{"formula": "InAlTe2(312) surface", "sg": "I-42d", "xc": "r2SCAN+rVV10", "surface formation energy [J m-2]": 0.36}
{"formula": "Y3Ni2B2N3(001) surface", "sg": "I4/mmm", "case": "NM calculation", "xc": "r²SCAN", "surface formation energy [J m-2]": 1.20}
{"formula": "Cr9C7N2(21-30) surface", "sg": "P-6m2", "case": "NM calculation", "xc": "r²SCAN", "surface formation energy [J m-2]": 3.86}
{"formula": "Zr4MoGe3(0001) surface", "sg": "P-31m", "xc": "r²SCAN", "surface formation energy [J m-2]": 1.88}